rev-vdW-DF2 run on the reaction CH3NC(CH2)NCH3* → CH3NCNCH3* + CH2* on Si-terminated CoSi2(111) (remark: this method missed its lab check; no saddle, as the path falls straight to the products) finished: energy of the proposed path's top above the adsorbed reactant = 1.21 eV
ωB97M-V//ωB97X-D3(BJ) run on the gas-phase ion-pair formation e⁻ + PCl2(NHtBu) → PCl(NHtBu)⁺ + Cl⁻ + e⁻ (remark: not checked against measurements) finished: thermochemical threshold energy at 0 K = 6.43 eV
HSE06-D3(BJ)//r²SCAN+rVV10 run on OH-covered a-InGaZnO4 with 6.9 OH nm⁻², reaction O-H* + O-SiMe2(NMe2)* → (O)2SiMe2* + HNMe2 (later ligand exchange; following O-H* + SiMe2(NMe2)2 → O-SiMe2(NMe2)* + HNMe2; the grafted Si is bonded to one O of the surface), 1.16 nm² cell (remark: r2SCAN+rVV10 missed its lab check on barriers; a higher saddle may lie on the way; may be largely strain; one patch of a glass that a learned potential made; the saddle covers only part of the step) finished: activation barrier = 1.25 eV
RPBE ΔSCF on r²SCAN+rVV10 geometries run on Mo(110), with half a layer of O in threefold hollows (2×1), O atom (bonded to C, and to 2 Mo of the surface) of intact adsorbed RuCpEt(CO)2, coverage 0.89 per nm² (remark: not checked against measurements) finished: core-level O 1s binding-energy shift (relative to O bonded to C in gaseous RuCpEt(CO)2, after adding the adsorbate-free surface's work function) = -2.07 eV
rev-vdW-DF2 on r²SCAN+rVV10 geometries run on porous organosilicate glass (SiCOH) with two methyl groups to three Si (modelled as Si27C18O45H54), reaction Si-CH3 + HCl → Si-Cl + CH4 of one molecule with one Si-CH3 bond, at one 1.83 Å bond picked as typical, with the attacked Si bonded to 3 O and 1 C, and the leaving C to 3 H and 1 Si at angles of 110°, 110° and 112° to the bond (remark: not checked against measurements; the glass is a bond-switching model) finished: energy of the molecule beside the bond before it reacts (relative to the free gas and the empty glass) = -0.36 eV
r²SCAN+rVV10//rev-vdW-DF2 run on conversion of adsorbed CH3NC and adsorbed oxygen into adsorbed CH2NC and adsorbed OH on Ni(111) (remark: the same calculation in rev-vdW-DF2 missed its lab check) finished: activation barrier from the separately adsorbed reactants = 1.05 eV
DFT-r2SCAN run on GaP (F-43m), slip by 1/6[11-2] on (111), in the glide set, with 10×10²⁰ free electrons per cm³ (remark: not checked against measurements) finished: unstable stacking fault energy (relaxed only along the normal) = 1391 mJ/m², fraction of the slip at the energy's maximum (relaxed only along the normal) = 0.5, greatest restoring stress (relaxed only along the normal) = 20.69 GPa, fault energy after the whole slip (relaxed only along the normal) = 32.6 mJ/m²
DFT-PBEsol run on Mn_4 cluster on α-cristobalite SiO2(101) with 4.9 single silanols per nm², unreacted with the surface (remark: the same calculation in r2SCAN+rVV10 missed its lab check; rests on an intact structure that is metastable against reacting with the surface; the program warned about an electronic state; its magnetic state differs between methods) finished: energy of the heaped or upright form less the flat-lying form = -0.45 eV
optB88-vdW//rev-vdW-DF2 run on Rh2Si(111) (Pnma, no. 62), outer planes as cut: Si/Si/Rh/Rh at depths of 0.0/0.2/0.3/0.5 Å, axes: 5.5 × 3.9 × 7.4 Å (remark: not checked against measurements) finished: work function = 4.83 eV
LAK on r²SCAN geometries run on amorphous GaZnO_x (Ga/Zn = 5/1), O atom (bonded to 3 Ga; 3.83 Å from the defect) at an O vacancy (charge +2; the missing O was bonded to 2 Ga and 1 Zn; nearest metals Ga at 2.0 Å, Zn at 2.4 Å, Ga at 2.9 Å, Ga at 3.0 Å and Ga at 3.1 Å) (remark: such values missed their lab check; a learned potential made the glass; includes a lasting rearrangement of the glass) finished: quadrupole coupling C_Q of ¹⁷O = 5.49 MHz
r²SCAN+rVV10 run on OH-terminated a-Al2O3, 7.2 OH/nm², etch step *Al + *OH + HF(g) + NH3(g) → *Al-F + H2O(g) + NH3(g) (HF turning OH into H2O, with NH3 as the proton's relay), 1.11 nm² cell (remark: one patch of a glass that a learned potential made; the surface is metastable, as it has a lower form) finished: zero-point correction to the activation barrier (from the adsorbed state) = -0.02 eV, zero-point correction to the transition-state energy (relative to the separated reactants) = 0.17 eV, zero-point correction to the co-adsorption energy of both molecules before reaction = 0.19 eV, zero-point correction to the reaction energy (from the separated reactants to the separated products) = 0.02 eV
DFT (LDA) run on P42/nmc tetragonal modification of HfO2, clamped to the polar phase's (011) plane at 0% biaxial strain, in its own lowest orientation (remark: not checked against measurements) finished: mean optical permittivity = 5.19
HSE06 on r²SCAN geometries run on amorphous In-Zn oxide (In:Zn = 1:5), Zn atom (bonded to 4 O at 2.00 to 2.05 Å), defect-free, quenched sample 1 (remark: such values missed their lab check; a learned potential made the glass) finished: quadrupole coupling C_Q of ⁶⁷Zn = -15.6 MHz
DFT-PBEsol run on H on O's site in a stack of amorphous SiO2 between TaN(001) electrodes with 4.0 more O per nm², 2.6 Å from the electrode's outer plane at interface 1, at a site bonded to 1 Si + 1 Ta, 8.0×10¹³ per cm² (remark: one site in one model) finished: number of Bader electrons that the electrode gains from the defect = 0.53, Bader charge of the H atom = -0.66 e
B3LYP-D4/C-PCM with no outer waters run on aqueous [Cr(C2H4NO2)(H2O)4]²⁺, octahedral, quartet, ligand bound by 1 amine N and 1 carboxyl O; ligand, in any protonation state: glycinate finished: bond length from Cr to the ligand's carboxyl O = 1.916 Å, bond length from Cr to the ligand's amine N = 2.051 Å, shortest bond length from Cr to water = 2.011 Å, longest bond length from Cr to water = 2.037 Å
PBE0-D3(BJ)//ωB97X-D3(BJ) run on Pt(CO)2(NH3)⁺ + CO + 2e⁻ channel in electron ionization of gas-phase Pt(CO)3(NH3) (remark: not checked against measurements) finished: thermochemical threshold energy at 0 K = 8.27 eV